Calculated properties

Q: What does PBEsol give for TaV2Si6 in #21 (remark: without LO-TO splitting)?
A: The top optical phonon is 440 cm-1.

Task: estimate the r2SCAN+rVV10 result for a Lu atom occupying a Nb lattice site in InNbO4 in #13 (x_Lu = 12.5%).
Answer: net spin moment of the cell 2 μB and largest spin moment on one atom 0.728 μB